First-principles data

Sn5C4Si3 (space group #156) was studied in SCAN+rVV10, where its E_form equals 0.54 eV per atom. Within DFT (PBEsol), Mg5CdTeS2Se3 (space group #25) is found to have a bulk modulus B0 of 66 GPa. Within DFT (r2SCAN), Rb3NaAuICl2 (space group #6) (+2.25% shear, axes [100] and [010]) is found to have a lowest zone-center optical phonon frequency (negative if imaginary) of 28.28 cm⁻¹. Within hybrid DFT (HSE06), Pb2HfTiO6 (space group #44) (at 4 GPa) is found to have a theoretical electronic band gap of 2.89 eV.